First-principles data

Within PBEsol, TiIrCu4 [F-43m] is found to have a mean atomic volume of 12 Å³/atom.
Ag3AsS4 [Pmn21] (+2% biaxial strain in the (100) plane) was studied in PBEsol, where its E_strained − E_unstrained equals 4.588 meV atom⁻¹ and its average in-plane stress (tensile positive) equals 1.722 GPa.
Ga2O3 (gallium oxide) [Cmcm, no. 63] (same cell size and shape as Al2O3) was studied in r2SCAN, where its reciprocal of the direction-averaged inverse hole effective mass equals 1.443 m_e.
AlBPSb [Pm, no. 6] ((001) plane strained biaxially by -3%) was studied in PET-OMAD-S (machine-learned potential), where its mean atomic volume equals 18 Å³/atom.